First-principles data

HSE06 gives full-Heusler NbNi₂Sn(110) surface (t_film = 13.0 Å) a calculated band gap of 0.0 eV. When bulk NbNi2Sn (Heusler, Fm-3m) is measured, the band gap is 0 eV (a metal, no gap).

HSE06 gives V_Si× (site 1 of 7) in Si₁₃C (Imm2, No. 44) (C-rich environment, 28 atoms per supercell) (remark: doubtful: it includes the strain energy of another functional's geometry) a formation energy of 2.9 eV.